According to DFT-LDA, ordered In0.5Ga0.5N [P-4m2] has an alloy formation enthalpy from the F-43m parent compounds GaN and InN of 36.41 meV/atom.
At the HSE06 hybrid DFT level, CdTiSO6 [P312] shows a mass per unit volume of 4.933 g cm⁻³, a mean nearest-neighbour distance of 1.764 Å, a unit cell dimension a of 4.843 Å, a cell length c of 4.778 Å and an average distance from the S site to its 6 nearest neighbors of 1.659 Å.
According to GGA-PBEsol, Pd4PtAg4 [I4/mmm] has an elastic constant C33 of 212.0 GPa, an elastic constant C44 of 86.52 GPa, an ω_max(Γ) of the simulation cell of 186.1 cm^-1, an alloy formation enthalpy from the I4/mmm parent compounds Pd5Ag4 and Pt5Ag4 of -8.202 meV/atom, a Voigt-Reuss-Hill Poisson ratio ν_VRH of 0.351 and a longitudinal wave velocity of the polycrystalline aggregate of 4.412 km/s.
At the GGA-PBEsol level, YZr2N3 [I4/mmm] ((001) plane strained biaxially by -1%) shows a wavenumber of the lowest-lying optical phonon at the Brillouin zone centre (negative if imaginary) of 178.0 cm^-1.
At the TASK level, CsZn4BiAs2 [P4/mmm] (-1% uniaxial strain along [001]) shows a calculated Eg^dir of 0.322 eV.
At the r2SCAN+D3(BJ) level, MoTaS2Se2 [P-6m2] shows a bulk elastic modulus of 54 GPa.
According to GGA-PBEsol, Ba4FeCuO6 [C2/m] has a net spin moment of 0.25 Bohr magnetons per atom.
According to PBEsol+D3(BJ), K2CaIBr3 [Cm] (+1% uniaxial strain along [010]) has a calculated Eg^dir of 3.491 eV.
At the HSE06 hybrid DFT level, SrZn2Bi2 [P-3m1] shows a bulk elastic modulus of 39 GPa.
At the GGA-PBEsol level, Y2HfO5 [Cmcm] shows a wavenumber of the lowest-lying optical phonon at the Brillouin zone centre (negative if imaginary) of 72.76 cm^-1, a directionally averaged lattice thermal conductivity κL at room temperature of 9.398 W/(m K) and a κl,avg (300 K, no isotope scattering) of 9.413 W/(m K).
According to MS-PBEl, ordered InP0.2Sb0.8 [R3m] has a calculated band gap of 0.00 eV.
According to PET-OMat-S+D3(BJ) (machine-learned potential), Te4As3PI4 [P3m1] has an isotropic shear modulus μ (Hill approximation) of 12.55 GPa, a Young's modulus E in the Hill approximation of 31.44 GPa, an elastic constant C11 of 57.44 GPa, an elastic constant C12 of 15.13 GPa, an elastic constant C13 of 6.68 GPa and an elastic constant C33 of 30.31 GPa.